Simulation summary

[r2SCAN + harmonic transition-state theory] Ir (Fm-3m), Br migration by the interstitial mechanism, under 1 bar each of HBr and H2, as if the solution stayed dilute and no compound formed (remark: not checked against measurements; the small cell strains the interstitial, raising its energy; the small cell strains the saddle, raising its energy): log10 permeability in atoms/(m·s) at 100 °C = -157.6, log10 permeability in atoms/(m·s) at 400 °C = -79.7, log10 permeability in atoms/(m·s) at 800 °C = -43.5
[RPBE + defect scattering theory] Al3Ni5 (Cmmm, No. 65), substitutional Cl impurity at the Al site, Al at 4j, with b > a (remark: not checked against measurements): direction-averaged residual resistivity per atomic percent in the dilute limit = 34.7 μΩ cm per at.%
[harmonic transition-state theory on r2SCAN+rVV10//rev-vdW-DF2] reaction Cu(Me-amd)* → Cu(CH3NC(CH3)NCH2)* + H* on Cu(111), Me-amd: N,N'-dimethylacetamidinate (remark: the same calculation in rev-vdW-DF2 missed its lab check on barriers): lg(k_fwd/s⁻¹) at 200 °C = 4.3, lg(k_fwd/s⁻¹) at 300 °C = 5.9, lg(k_fwd/s⁻¹) at 400 °C = 7.0, 300 °C reverse rate constant per site at unit coverages, log10(k/s⁻¹) = 8.2, log10 γ at 300 °C, γ = reaction probability per gas-surface collision = 0.0
[HSE06 on r2SCAN geometries] Ga-Zn-O in the amorphous phase (Ga:Zn at. ratio 1:5), Ga atom (neighbours O at 1.82, 1.85 and 1.86 Å; nearest metal Ga at 2.90 Å; 2.0 Å from the defect) with the most spin in its sphere at an O vacancy (charge +1; the missing O was bonded to 2 Ga and 1 Zn; nearest metals Ga at 1.8 Å, Ga at 2.0 Å, Zn at 2.6 Å, Zn at 3.0 Å and Zn at 3.4 Å) (remark: not checked against measurements; a learned potential made the glass; this method's Ga and In couplings were 30 to 70% too small in two measured radicals; the isotropic part lacks core polarization; this form is never the stable one in HSE06): Fermi contact term of the ⁶⁹Ga nucleus = 803 MHz, principal value of A(⁶⁹Ga) with the smallest magnitude = 749 MHz, principal ⁶⁹Ga hyperfine coupling constant of intermediate magnitude = 750 MHz, principal ⁶⁹Ga HFCC (largest in magnitude) = 910 MHz